Computed values

optB86b-vdW on r2SCAN geometries run on IrAl (Pm-3m), Ni migration by the vacancy mechanism, on Ir's site, paired with a vacancy of Ir (remark: the same calculation in r2SCAN missed its lab check; may not be converged with the cell's size; an upper bound) finished: diffusion activation energy at constant vacancy concentration = 4.29 eV
optB86b-vdW on r2SCAN geometries run on hafnium monocarbide (HfC) (No. 225), rhodium diffusion by exchange with a vacancy, replacing hafnium, with a hafnium-site vacancy as its partner (remark: the same calculation in r2SCAN missed its lab check; a lower path may be missing) finished: diffusion activation energy at constant vacancy concentration = 3.10 eV
optB86b-vdW on r2SCAN geometries run on IrSi (Pnma), Au migration by the vacancy mechanism, on Ir's site, paired with a vacancy of Ir, axes b < a < c (remark: the same calculation in r2SCAN missed its lab check; an upper bound) finished: diffusion activation energy at constant vacancy concentration = 2.82 eV
r2SCAN meta-GGA run on molybdenum monocarbide (MoC) (No. 187), tin diffusion by exchange with a vacancy, replacing molybdenum, with a molybdenum-site vacancy as its partner (remark: this method missed its lab check) finished: diffusion activation energy at constant vacancy concentration = 2.58 eV